- V_Si near the SiO2/Si(111) interface, 4.9 Å into the Si from interface 1, Si coordination 4: HSE06 hybrid DFT (remark: one site in one model; one charge is only metastable; a nearby site is lower; a lower state of another sort isn't counted; this method missed its lab check) vertical level above valence band of Si (charge +1 to 0) 0.20 eV, relaxation energy after the vertical transition (charge +1 to 0) 0.23 eV, mass-weighted displacement ΔQ between the charge states (+1/0) 5.2 amu^½ Å
- silicon vacancy near the interface of Hf0.5Zr0.5O2/SiO2 on the (001) surface of Si, interface 1: upper (001) face of Si next to SiO2, distance into Si: 7.2 Å, site coordination: 4 Si: HSE06 hybrid DFT (remark: one site in one model; one charge is only metastable; a nearby site is lower; a lower state of another sort isn't counted; this method missed its lab check) vertical level above valence band of Si (charge +2 to +1) 0.03 eV, relaxation energy after the vertical transition (charge +2 to +1) 0.15 eV, vertical level above valence band of Si (charge +1 to +2) -0.29 eV, relaxation energy after the vertical transition (charge +1 to +2) 0.18 eV, mass-weighted displacement ΔQ between the charge states (+2/+1) 2.1 amu^½ Å
- Sb on Si's site near the interface of Si4O5N2 on Si(001), 1.2 Å into the amorphous Si4O5N2 from interface 2, at a site bonded to 1 N + 3 O: HSE06 hybrid DFT (remark: one site in one model; not converged with the cell's size; this method missed its lab check; includes rebonding) vertical level above valence band of Si (charge -1 to 0) 0.50 eV, relaxation energy after the vertical transition (charge -1 to 0) 0.53 eV, mass-weighted displacement ΔQ between the charge states (0/-1) 13.7 amu^½ Å